Compound  Symmetry  System  Functional  Remark  Result
Ag10AuPt  Cm, No. 8  uniaxial [010] strain of +1.6%  DFT (LDA)  -  density of states within about 0.4 eV of the Fermi level 0.295 states/eV per atom
CrO6W  P4/nmm, No. 129  -  LAK  -  density of states within about 0.4 eV of the Fermi level 0.108 states/eV per atom
Ag5Te2Se  C2/c  -1.2% biaxial strain in the (001) plane  DFT (r2SCAN)  doubtful: the average over energy may be far from the value at the Fermi level itself, and can even change the other way  density of states within about 0.4 eV of the Fermi level 0.356 states/eV per atom
Sc2SiTe5Y3  C2/m, No. 12  -  DFT (LDA)  -  density of states within about 0.4 eV of the Fermi level 0.314 states/eV per atom
CoGeHf  Pnma, No. 62  [010] axis strained by +1.5%, remaining dimensions unchanged  DFT-PBEsol  -  density of states within about 0.4 eV of the Fermi level 0.716 states/eV per atom; energy relative to the unstrained cell 2.810 meV/atom; uniaxial stress, positive in tension 4.052 GPa
Fe8Co3Pt2Ni3  Amm2  -  DFT (r2SCAN)  -  density of states within about 0.4 eV of the Fermi level 0.738 states/eV per atom; spin polarisation near the Fermi level -63.12 %; largest spin moment on one atom 3.014 μB
Fe5In2Si  Fmmm, No. 69  -  hybrid DFT (HSE06)  not the ground state  density of states within about 0.4 eV of the Fermi level 0.315 states/eV per atom; spin polarisation near the Fermi level -31.59 %; largest spin moment on one atom 3.039 μB
AuCr2Ni  P4/mmm, No. 123  -  DFT-PBEsol  -  density of states within about 0.4 eV of the Fermi level 1.065 states/eV per atom; largest spin moment on one atom 2.114 μB; orbital moment of the most magnetic element -0.006 μB; shear modulus (Hill average) 105.6 GPa; Young's modulus (Hill average) 265.4 GPa; highest zone-centre vibration of the computed cell 296.0 cm⁻¹
CoGeV  Pnma, No. 62  -  MGGAC  doubtful: the average over energy may be far from the value at the Fermi level itself, and can even change the other way  density of states within about 0.4 eV of the Fermi level 0.733 states/eV per atom
Al6Co5Pd  Cmmm, No. 65  uniaxial [010] strain of +0.5%  DFT (r2SCAN)  -  density of states within about 0.4 eV of the Fermi level 0.382 states/eV per atom; spin polarisation near the Fermi level 38.39 %; largest spin moment on one atom 0.709 μB
ordered Nb2WSi1.5Ge0.5  Amm2, No. 38  -  DFT-PBEsol  -  density of states within about 0.4 eV of the Fermi level 0.600 states/eV per atom
Ag2MnSb2Se6  C2/m, No. 12  -  r²SCAN+rVV10  -  density of states within about 0.4 eV of the Fermi level 0.374 states/eV per atom; spin polarisation near the Fermi level 35.77 %; largest spin moment on one atom 4.272 μB
ordered Hf0.5Ti0.5ZrO  P1, No. 1  pressurized to 1.5 GPa  HSE03  -  density of states within about 0.4 eV of the Fermi level 0.270 states/eV per atom
In12C2P3N  P1  +2.4% biaxial strain in the (001) plane, other dimensions held  DFT (r2SCAN)  -  density of states within about 0.4 eV of the Fermi level 0.255 states/eV per atom; energy relative to the unstrained cell 9.417 meV/atom; mean in-plane stress, positive in tension 2.853 GPa
CaCu2O3  Pmmn, No. 59  -  PBEsol+D3  -  density of states within about 0.4 eV of the Fermi level 0.288 states/eV per atom
C20H10N4Se2  P-1  -  PBEsol+D3  -  density of states within about 0.4 eV of the Fermi level 0.065 states/eV per atom
MnMoVW  P-43m, No. 215  -  TASK  -  density of states within about 0.4 eV of the Fermi level 0.463 states/eV per atom
O8V3W  P2/m, No. 10  shear strain of +1.2% between the [010] and [001] directions  DFT-PBEsol  -  density of states within about 0.4 eV of the Fermi level 0.483 states/eV per atom; spin polarisation near the Fermi level 62.87 %; largest spin moment on one atom 1.336 μB; energy relative to the unstrained cell 0.572 meV/atom; shear stress 1.506 GPa
AuPd2Tl  P42/mmc, No. 131  pressurized to 4 GPa  WC  -  density of states within about 0.4 eV of the Fermi level 0.366 states/eV per atom
BiCdIn  Pnma, No. 62  -  DFT (r2SCAN)  doubtful  density of states within about 0.4 eV of the Fermi level 0.411 states/eV per atom
IrMoTa6W4  Imm2, No. 44  -  hybrid DFT (HSE06)  -  density of states within about 0.4 eV of the Fermi level 0.422 states/eV per atom
Hf3N6SbTa2  P3m1, No. 156  -  DFT-PBEsol  -  density of states within about 0.4 eV of the Fermi level 0.194 states/eV per atom
Al10Cu2PtRh3  Amm2, No. 38  with the lattice vectors of Ag3PtCu2Al10  DFT (r2SCAN)  -  density of states within about 0.4 eV of the Fermi level 0.367 states/eV per atom
Mn6Fe3Co2Ni  Cm  +1% biaxial strain in the (001) plane  HSEsol  -  density of states within about 0.4 eV of the Fermi level 0.828 states/eV per atom